amorphous InGaZnO4 of low density (5.53 g/cm³), O atom (bonded to 1 In and 2 Ga; 2.55 Å from the defect) at an O vacancy (charge 0; the missing O was bonded to 2 Ga and 2 Zn; nearest metals Ga at 1.2 Å, Zn at 1.8 Å, Zn at 1.9 Å, Ga at 2.6 Å and Ga at 2.9 Å) by DFT (r2SCAN) (remark: such values missed their lab check; a learned potential made the glass) -> ¹⁷O C_Q 5.02 MHz, η (EFG) 0.34